With rev-vdW-DF2, we obtain for the band of the bend of OH bonded to Si (the highest in wavenumber of 3 such; one mode per cell) at the reacting site before the step O-H* + SiMe3(NMe2) → O-SiMe2(NMe2)* + CH4 on amorphous SiO2 with 4.1 OH per nm² (1.5 nm² cell) (remark: not checked against measurements; one small patch, and a learned potential made the glass) an infrared intensity (per cell, field normal to the surface) of 22 km/mol. With r2SCAN on HSE06 geometries, we obtain for the sulfur–tantalum complex (S_O–Ta_Hf) in baddeleyite-type hafnium(IV) oxide (charge 0, spin 1/2, on the O site with 3 Hf at a mean 2.08 Å, about C1 symmetry, nucleus: S with 1 Ta at 2.32 Å, 2 Hf at 2.38 to 2.53 Å and 1 O at 2.66 Å, part of the defect, 2.32 Å from the atom with the most spin) (remark: the isotropic part lacks core polarization) an isotropic ³³S hyperfine coupling a of -6.43 MHz and an axial ³³S hyperfine coupling b (A∥ = a + 2b) of 1.16 MHz.